Calculated properties

| Crystal | System | Method | Remark | Energy cost of removal at the easiest site found, with any ligands abstracted from the surface [eV] |
|---|---|---|---|---|
| (2×1) Si(100) with H on every dimer atom, one each, after 6.8 nm⁻² of the H is displaced by Br | removal of one surface atom as SiBr2(g), 1.18 nm² supercell | r2SCAN+rVV10 | not checked against measurements; an upper bound | 5.60 |